DFT results

Compound & Space group & Case & Functional & Remark & ¹⁷⁷Hf principal hyperfine coupling constant (smallest in magnitude) [MHz] & Intermediate-magnitude principal value of the ¹⁷⁷Hf hyperfine tensor [MHz] & ¹⁷⁷Hf HFC principal value A_ii (greatest in magnitude) [MHz] \\
\hline
ordered Hf0.5Zr0.5O2 & Pc & complex formed by scandium replacing hafnium and carbon replacing oxygen, polar orthorhombic phase, Hf and Zr in alternate (001) planes, charge +2, spin 1/2, on the O site with 1 Hf and 2 Zr at a mean 2.11 Å, about C1 symmetry, nucleus: Hf with 7 O at 2.02 to 2.30 Å and 1 C at 2.66 Å, 2.66 Å from the atom with the most spin & HSE06 & the isotropic part lacks core polarization & 6.53 & 7.12 & 7.98 \\
m-hafnium(IV) oxide & - & complex formed by nitrogen replacing oxygen and calcium replacing hafnium, charge +2, spin 1/2, on the O site with 3 Hf at a mean 2.08 Å, about C1 symmetry, nucleus: Hf with 7 O at 2.05 to 2.22 Å and 1 N at 2.60 Å, 2.6 Å from the atom with the most spin & HSE06 & the isotropic part lacks core polarization & 0.66 & -4.46 & -6.06 \\
α-Al2O3 & R-3c & Hf on Al's site next to Mg on Al's site, charge -1, spin 1/2, about C3 symmetry, nucleus: Hf with 6 O at 2.05 to 2.14 Å, part of the defect and with the most spin & HSE06 & hardly checked against measurements for such a metal; the orbital term is left out, and may be large; the isotropic part lacks core polarization & 38.3 & 38.3 & 88.7 \\
wurtzite aluminium nitride & P6_3mc & complex formed by yttrium replacing aluminum and hafnium replacing aluminum, charge 0, spin 1/2, about C1 symmetry, nucleus: Hf with 4 N at 2.02 to 2.10 Å, part of the defect and with the most spin & HSE06 & hardly checked against measurements for such a metal; the orbital term is left out, and may be large; the isotropic part lacks core polarization & 76.8 & 83.6 & 156 \\
hexagonal La2O3 & P-3m1 & Hf on La's site next to Hf on La's site, charge +1, spin 1/2, about C1 symmetry, nucleus: Hf with 5 O at 2.02 to 2.12 Å, part of the defect and with the most spin & HSE06 & this charge is never the stable one; the isotropic part lacks core polarization & 5.77 & 6.40 & 22.1 \\